{"formula": "amorphous indium-gallium oxide (3:1 In:Ga)", "case": "Ga atom (neighbours O at 1.83, 1.87 and 1.96 Å; H at 1.53 Å; nearest metal In at 3.04 Å; 1.53 Å from the defect) at an O vacancy holding two H (charge 0; as two H on metals; the missing O was bonded to 2 In and 2 Ga; nearest metals Ga at 1.8 Å, In at 2.3 Å, Ga at 2.5 Å, In at 2.6 Å and Ga at 3.5 Å)", "xc": "LAK on r2SCAN geometries", "remark": "such values missed their lab check; a learned potential made the glass; the sign means little, as η is near 1", "C_Q(⁷¹Ga) [MHz]": 25.2, "asymmetry parameter of the nuclear quadrupole interaction": 0.97}
{"formula": "CH3O* on N(CH3)2-precovered Mo(110), 4.5 N(CH3)2 nm⁻²", "case": "supercell area of 1.12 nm²", "xc": "optB88-vdW//rev-vdW-DF2", "remark": "the same calculation in rev-vdW-DF2 missed its lab check on clean surfaces; the layer rearranges into a higher form than its reference, and a lower one may exist", "formation energy E_f with respect to gaseous CH4, H2O and H2 [eV]": -0.25, "ΔΔE_ads vs. clean surface (positive = weaker binding) [eV]": 0.38}
{"formula": "bare Ru(0001) slab", "case": "C atom (in C5H4; bonded to H and 2 C, and to Ru of the surface; C-C 1.47 to 1.48 Å, C-surface Ru 2.10 Å; one of 2 alike) of the adsorbed product of the step C5H5* → C5H4* + H* (earlier: Cp is adsorbed alone), adsorbed at a surface density of 0.99 × 10¹⁴ per cm²", "xc": "r2SCAN ΔSCF on r2SCAN+rVV10 geometries", "remark": "not checked against measurements; the product may have lower forms", "core-level C 1s binding-energy shift (relative to C bonded to H and 2 C in gaseous CpH, C-C 1.35 to 1.46 Å, after adding the adsorbate-free surface's work function) [eV]": -1.64, "initial-state part of the C 1s shift (relative to C bonded to H and 2 C in gaseous CpH, C-C 1.35 to 1.46 Å, after adding the adsorbate-free surface's work function) [eV]": 1.55, "final-state (screening) part of the C 1s shift (relative to C bonded to H and 2 C in gaseous CpH, C-C 1.35 to 1.46 Å, after adding the adsorbate-free surface's work function) [eV]": -3.19}
{"formula": "tetragonal TiTaN2", "sg": "I41/amd", "case": "Si atom occupying a Ti lattice site (SiTi), chemically ordered alloy", "xc": "optB86b-vdW on r2SCAN geometries", "remark": "not checked against measurements", "solution energy of Si relative to bulk Si and bulk Ti [eV]": 3.58}
{"formula": "bixbyite In2O3", "sg": "Ia-3", "case": "Zn on In's site next to interstitial F, in its lowest form at each charge", "xc": "DFT-HSE06", "remark": "the pair may not be bound; not checked against measurements", "(1-/2-) double acceptor level above the valence band [eV]": 1.70, "pressure coefficient of the energy separation from the VBM up to the (-1/-2) level [meV/GPa]": 1, "pressure dependence of the (-1/-2) level depth below EC, d(EC − ET)/dP [meV/GPa]": 36}
{"formula": "amorphous gallium-zinc oxide (1:5 Ga:Zn)", "case": "O atom (bonded to 3 Zn; 2.73 Å from the defect) at an O vacancy with one H 2.6 Å away (charge -1; as H on metal; the missing O was bonded to 1 Ga and 2 Zn; the metals nearest to the vacant site are Zn at 1.4 Å, Zn at 1.5 Å, Zn at 1.8 Å, Ga at 2.5 Å and Zn at 2.9 Å)", "xc": "DFT-r2SCAN", "remark": "such values missed their lab check; a learned potential made the glass; it may ionize in a larger cell; metals trap two of the electrons, and in HSE06 such forms are almost never as stable as charge +1", "C_Q(¹⁷O) [MHz]": 5.57, "asymmetry parameter of the nuclear quadrupole interaction": 0.44}
{"formula": "cubic BAs", "sg": "F-43m", "case": "P on B's site at the B core of the 30° Shockley partial, Burgers vector 1/6⟨112⟩, line along ⟨110⟩, glide plane (111), core structure: glide set, with its core atoms paired along the line, one defect per 13.5 Å of line", "xc": "DFT-r2SCAN", "remark": "not checked against measurements", "+2/+1 charge-state transition energy in the bulk crystal, away from the dislocation, referenced to the bulk valence band edge [eV]": 0.65, "+1/0 charge-state transition energy in the bulk crystal, away from the dislocation, referenced to the bulk valence band edge [eV]": 1.06}
{"formula": "the aqueous cleavage of the Si-O bond of SiF3-OH by H2PO4⁻", "case": "3 further explicit waters, etchant at 1 mol/L, associative path", "xc": "r2SCAN-D4/SMD//B3LYP-D4", "remark": "this method missed its lab check", "reactant-complex free energy at 25 °C, referenced to the free reactants [kJ mol⁻¹]": -4.7, "G_rel of the 1st TS (forming Si–O bond, 25 °C, zero at separated reactants) [kJ mol⁻¹]": 4.0, "free energy of intermediate 1 (adduct) at 25 °C with respect to the separated reactants [kJ mol⁻¹]": -21.2, "relative Gibbs energy of the adduct INT2 (25 °C, separated reactants as zero) [kJ mol⁻¹]": 2.0, "free energy at 25 °C of the third activated complex (cleavage of the Si-O bond) with the separated reactants taken as zero [kJ mol⁻¹]": 20.6, "relative free energy of the product complex (PC) at 25 °C, with the sum of the isolated reactants set to zero [kJ mol⁻¹]": 13.0}
{"formula": "gas-phase ligand exchange between RhCl(CO)2 and Ga(CH3)3 to form Rh(CH3)(CO)2 and Ga(CH3)2Cl", "xc": "collision-limit rate theory on r2SCAN-D4//ωB97X-D3(BJ)", "remark": "not checked against measurements; no saddle was found, and the real rate may be far lower; the pair may be trapped as a complex", "upper-bound log₁₀[k∞(100 °C)/(cm³ molec⁻¹ s⁻¹)]": -9.6, "upper-bound log₁₀[k∞(200 °C)/(cm³ molec⁻¹ s⁻¹)]": -9.5, "upper-bound log₁₀[k∞(300 °C)/(cm³ molec⁻¹ s⁻¹)]": -9.5, "upper-bound log₁₀[k∞(400 °C)/(cm³ molec⁻¹ s⁻¹)]": -9.5}
{"formula": "SiCl2 on the Mo/Si-terminated (110) surface of tetragonal MoSi2", "xc": "rev-vdW-DF2", "remark": "this method missed its lab check on binding energies", "harmonic Gibbs free energy of adsorption at 10 Pa and 200 °C [eV]": -1.21, "harmonic Gibbs free energy of adsorption at 10 Pa and 300 °C [eV]": -0.95, "harmonic Gibbs free energy of adsorption at 10 Pa and 400 °C [eV]": -0.69}
{"formula": "bare Rh(111)", "case": "band of the skeletal bend at CH bonded to two C and Ru (mixed with the skeletal bend at Ru bonded to five C and three Rh; bend of CH bonded to two C and Ru; the higher in wavenumber of 2 such; 2 modes per cell) at the reacting site after the step RuCp2 → Ru(C5H5)* + C5H5*, 1.0 nm² cell", "xc": "rev-vdW-DF2", "remark": "such values missed their lab check in r2SCAN+rVV10; the product may have lower forms", "intensity-weighted band centre (harmonic) [cm⁻¹]": 801}
{"formula": "beta-Ga2O3", "sg": "C2/m", "case": "Li–Sn complex (LiGa–SnGa), charge +1, spin 1, on the Ga site with 4 O at a mean 1.84 Å and the Ga site with 6 O at a mean 2.00 Å, about Cs symmetry, nucleus: O with 3 Ga at 1.85 to 1.96 Å, 2.51 Å from the atom with the most spin, mean of 2 alike", "xc": "PBEsol on HSE06 geometries", "isotropic part of the ¹⁷O hyperfine tensor [MHz]": -11.8, "electron–nuclear dipolar coupling constant T for ¹⁷O (A∥ = A_iso + 2T) [MHz]": -14.0, "¹⁷O quadrupole coupling constant [MHz]": 2.75, "site spin magnetisation (Voronoi-cell integration) [electrons]": 0.173}